When randomly placed W vacancies in WSi2 (space group I4/mmm) (5.8 per 100 lattice sites, or 17% of the W sites) is calculated with PBEsol, the density of states at the Fermi level is 0.14 states/(eV atom). We ran LAK on r2SCAN geometries on an O atom (bonded to 1 In and 3 Zn; 3.59 Å from the defect) at an O vacancy holding one H (charge +1; as H on metal; the missing O was bonded to 1 In, 1 Ga and 2 Zn; nearest metals Zn at 1.9 Å, Ga at 1.9 Å, In at 2.2 Å, Zn at 2.4 Å and In at 3.4 Å) in In-Ga-Zn oxide (amorphous, 1:1:2 metal atomic ratio) (remark: such values missed their lab check; a learned potential made the glass) and found that its quadrupole coupling C_Q of ¹⁷O is 1.64 MHz. We ran transition-state theory on r2SCAN+rVV10 on HfCl4 adsorbed on a full inhibitor layer of bis(dimethylamino)dimethylsilane (bound by SiMe2(NMe2)2 + H* → SiC4H12N* + C2H7N; 1.8 per nm²) on amorphous Al2O3 film surface with an areal OH density of 7.2/nm² (1.11 nm² cell, gas at 10 Pa) (remark: not checked against measurements; one patch of a glass that a learned potential made; the slab has a lower form; with estimated vibrations) and found that its log10 of the equilibrium fractional coverage by the intact molecule, ignoring reactions (250 °C) is -1.4. When the Si-terminated MoSi2(10-11) slab (hexagonal bulk structure) with SiBr2Cl2 adsorbed is calculated with optB88-vdW//rev-vdW-DF2 (remark: the same calculation in rev-vdW-DF2 missed its lab check), the adsorption energy (negative if bound) is -0.62 eV and the formation energy (against HCl(g), SiH4(g), HBr(g) and H2(g)) is -3.78 eV. When C replacing B (CB) in cubic BN (charge 0, spin 1/2, about C3v symmetry, nucleus: N with 4 B at 1.55 to 1.56 Å, 3.75 Å from the atom with the most spin, mean of 3 alike) is calculated with HSE06 (remark: this charge is never the stable one), the principal ¹⁴N hyperfine value (smallest in size) is 5.12 MHz, the principal ¹⁴N hyperfine value (middle in size) is 5.14 MHz, the principal ¹⁴N hyperfine value (largest in size) is 5.99 MHz and the core-polarization part of the isotropic ¹⁴N hyperfine coupling is -0.11 MHz. When dichlorobis(cyclopentadienyl)hafnium adsorbed on a full inhibitor layer of (dimethylamino)trimethylsilane (bound by SiMe3(NMe2) → SiC5H14N* + ½ H2; 2.0 per nm²), less one molecule per cell, on pristine W(110) (1.48 nm² cell) is calculated with r2SCAN+rVV10 (remark: not checked against measurements), the molecular adsorption energy (negative if bound) is -1.88 eV. We ran r2SCAN on a Ga atom (neighbours O at 1.81, 1.85, 1.86 and 1.87 Å; nearest metal Zn at 2.99 Å; 2.36 Å from the defect) at interstitial H (charge +1; as a hydroxyl; nearest metals Ga at 2.4 Å, Zn at 2.4 Å, In at 3.1 Å, Ga at 3.3 Å and Ga at 3.3 Å) in low-density non-crystalline InGaZnO4 (mass density 5.24 g/cm³) (remark: such values missed their lab check; a learned potential made the glass) and found that its quadrupole coupling C_Q of ⁷¹Ga is -14.3 MHz and its field-gradient asymmetry η is 0.77. When wz-GaN with Ti and compensating vacancies on 18.8% and 6.25% of the cation lattice sites, respectively (stress-free, one quasi-random Ga36Ti9N48 cell) is calculated with HSE06 on r2SCAN+rVV10 geometries (remark: this method missed its lab check), the calculated band gap (counting any defect levels) is 3.04 eV. We ran RPBE ΔSCF on r2SCAN+rVV10 geometries on a surface Ru atom (bonded to 6 Al and 4 Ru, and to S of the adsorbate; 0.1 Å above the adsorbate-free surface's top heavy atom) beside reacted EtSH (split into C2H5S (on Ru) and H (on Ru)) on bare RuAl(110) (coverage 1.00 per nm²) (remark: its lab check passed, but had no case like this; other products may be lower) and found that its core-level Ru 3d5/2 binding-energy shift (relative to the substrate's own line) is 0.30 eV. We ran r2SCAN on the undissociated screw dislocation in cubic AlAs (aluminum arsenide) (space group F-43m, cubic) (Burgers vector 1/2⟨110⟩, line along ⟨110⟩, core structure: glide set, reconstructed with a double period, dipole array with cores 20 Å apart) (remark: not checked against measurements) and found that its core energy (core radius b) is 0.474 eV/Å, its line energy (core and elastic parts) is 0.841 eV/Å, its prelogarithmic elastic factor is 0.336 eV/Å and its excess volume per unit length is 2.2 Å³/Å. We ran r2SCAN+rVV10//rev-vdW-DF2 on decomposition of adsorbed CHCHCCH to adsorbed CHCHC and adsorbed CH on the Rh(211) surface (remark: the same calculation in rev-vdW-DF2 missed its lab check; the slab's lower magnetic state isn't used) and found that its activation barrier from the adsorbed reactant is 0.66 eV. When the reaction cyclo[CH2CH2CHCHCH]* → CpH* + H* on Si-terminated C49-TiSi2(021) (axes a < c < b) is calculated with harmonic transition-state theory on RPBE//rev-vdW-DF2, the log10 of the forward rate constant in s⁻¹ (200 °C) is 4.5, the log10 of the forward rate constant in s⁻¹ (300 °C) is 6.0, the log10 of the forward rate constant in s⁻¹ (400 °C) is 7.1 and the log10 of the backward rate constant in s⁻¹ (300 °C, per site at unit coverages) is 7.0. We ran LDA on the anatase polymorph of TiO2 with 1 Al and 1 Ta incorporated substitutionally at Ti sites for every 16 formula units (lowest arrangement found, stress-free, space group Pmm2, the ideal anatase cell's axes a ≤ b) (remark: the same calculation in PBEsol on the r2SCAN+rVV10 structure missed its lab check) and found that its optical permittivity along a is 6.52, its optical permittivity along b is 6.52 and its optical permittivity along c is 5.96. When gaseous FeOF⁺ (quintet, cation of: fluorooxoiron) is calculated with ωB97X-D3(BJ) (remark: a ground state's spin is unsure), the Hirshfeld charge on the Fe atom is 1.13 e, the Hirshfeld charge on the O atom is -0.03 e, the Hirshfeld charge on the F atom is -0.10 e, the Hirshfeld spin population on the Fe atom is 3.37, the Hirshfeld spin population on the O atom is 0.41 and the Hirshfeld spin population on the F atom is 0.22. When gaseous TaOF2 (name: difluorooxotantalum) is calculated with ωB97M-V without VV10//ωB97X-D3(BJ) (remark: not checked against measurements), the mean static electronic polarizability is 6.39 Å³. When the reaction SiH4(g) → SiH3* + H* (dissociative adsorption) at the two atoms of one dimer (bare Si and bare Si) on otherwise bare Ge(001)-2×1 surface with a full top layer of Si atoms (2.56 nm² cell) is calculated with rev-vdW-DF2//r2SCAN+rVV10 (remark: r2SCAN+rVV10 missed its lab check on barriers), the activation barrier (from the adsorbed state) is 0.27 eV, the transition-state energy (relative to the separated reactants) is -0.03 eV, the reverse barrier is 1.89 eV and the overall barrier (largest rise from any state to a later one) is 0.27 eV.